Calculated properties

- FeCoPdNi (space group Pmmm), +3.6% shear strain between [001] and [100]: r2SCAN meta-GGA density of states N(E) averaged over approximately E<sub>F</sub> ± 0.2 eV 0.442 states/eV per atom, mean Fermi speed 4.742 10⁵ m/s, spin polarisation of the electronic states near the Fermi level -39.25 %, largest single-site spin moment (m<sub>max</sub>) 3.113 μB
- rhombohedral CaCdC<sub>2</sub>O<sub>6</sub> (space group R-3): DFT-LDA ΔH<sub>f</sub> -2.03 eV per atom
- hexagonal lanthanum sesquioxide (space group P-3m1): DFT (PBEsol) lowest zone-center optical phonon frequency (negative if imaginary) 104.0 1/cm, ε<sub>∞</sub> (isotropic average) 4.873, directionally averaged long-wavelength refractive index 2.207, signed birefringence (n<sub>ε</sub> − n<sub>ω</sub>) -0.016 [measured: electronic permittivity 4 (refractive index squared), refractive index 1.89 (at 2000 nm)]
- hexagonal KAuO (potassium gold oxide) (space group P6<sub>3</sub>/mmc): DFT-LDA (remark: doubtful: it includes the strain energy of another functional's geometry) ΔH<sub>f</sub> -0.55 eV per atom
- Ge<sub>2</sub>PBr, ultrathin sheet, -2% in-plane biaxial strain: DFT-LDA valence band maximum below the vacuum level 5.50 eV
- tetragonal Mn-Co-Ni compound Mn<sub>3</sub>Co<sub>2</sub>Ni (space group P4/mmm), (001) plane strained biaxially by +1.6%: DFT (PBEsol) density of states N(E) averaged over approximately E<sub>F</sub> ± 0.2 eV 0.859 states/eV per atom, spin polarisation of the electronic states near the Fermi level 55.47 %, largest single-site spin moment (m<sub>max</sub>) 3.083 μB, strain energy per atom 5.298 meV atom⁻¹, average in-plane stress (σ<sub>xx</sub> + σ<sub>yy</sub>)/2 (tensile > 0) 4.694 GPa
- CsCl-type iron monoaluminide, uniaxial [001] strain of -2%: DFT (PBEsol) (remark: without LO-TO splitting) highest optical phonon frequency at Γ 365 1/cm
- tetragonal Ca<sub>5</sub>Ge<sub>3</sub>H (space group I4/mcm): PET-OMat-S (machine-learned potential) V/N 24.4 Å³/atom
- hexagonal NbMoSe<sub>4</sub> (niobium molybdenum selenide) (space group P-6m2): optB88-vdW V/N 22.4 Å³/atom
- tetragonal CaIn<sub>2</sub>Si<sub>2</sub> (calcium indium silicide) (space group P4mm), (001) plane strained biaxially by +1%: r2SCAN meta-GGA perpendicular strain ε<sub>⊥</sub> along the (001) normal -0.591 %
- 1T-stannic selenide (space group P-3m1), uniaxial [1-100] strain of +0.5%: PBE+D3(BJ) lattice parameter along the a axis 3.848 Å, unit-cell parameter c 5.986 Å, mass per unit volume 6.001 g/cm3, average distance from each atom to its closest neighbor 2.727 Å, shortest center-to-vertex distance in the Se coordination polyhedron 2.727 Å, distance from Se to its farthest first-shell neighbor 2.733 Å [measured: unstrained SnSe2 (P-3m1): a = 3.81, c = 6.14 Å (single crystal); unstrained SnSe2 (trigonal, P-3m1): density 6.01 g/cm³]
- Al2Nb (space group Fddd): DFT (PBEsol) computed band-gap energy 0.00 eV
- rhombohedral ordered ZnSe<sub>0.5</sub>Te<sub>0.5</sub> (space group R3m): r2SCAN meta-GGA (remark: without LO-TO splitting) highest optical phonon frequency at Γ 209 1/cm
- GaAlPAs (space group Pmm2), -0.8% uniaxial strain along [010]: GFN1-xTB (tight binding) strain energy per atom 0.407 meV atom⁻¹, σ (uniaxial, tension positive) -0.748 GPa
- tetragonal Gd<sub>2</sub>BiO<sub>2</sub> (gadolinium bismuth oxide) (space group I4/mmm): MACE-MPA-0 (machine-learned potential) ΔH<sub>f</sub> -2.75 eV per atom
- monoclinic ordered W<sub>0.25</sub>Mo<sub>0.75</sub>Si<sub>2</sub> (space group C2/m), (001) plane strained biaxially by +0.8%: DFT (PBEsol) V/N 13.5 Å³/atom